Computed values

r2SCAN meta-GGA gives an O atom (bonded to 1 In, 1 Ga and 2 Zn; 3.02 Å from the defect) at interstitial H (charge +1; as a hydroxyl; nearest metals Zn at 2.5 Å, Zn at 2.5 Å, In at 2.7 Å, Ga at 3.0 Å and Ga at 3.0 Å) in a-InGaZnO₄ obtained at a quenching rate of 270 K ps⁻¹ (remark: such values missed their lab check; a learned potential made the glass) a quadrupole coupling C_Q of ¹⁷O of 2.60 MHz and a field-gradient asymmetry η of 0.32.